Simulation summary

NaCl-type indium monotelluride (111) surface by r2SCAN+rVV10 -> work function Φ 4.12 eV
CuTaSi (110) surface (I4/mmm, #139) by DFT (r2SCAN) -> surface energy per unit area 1.96 J/m²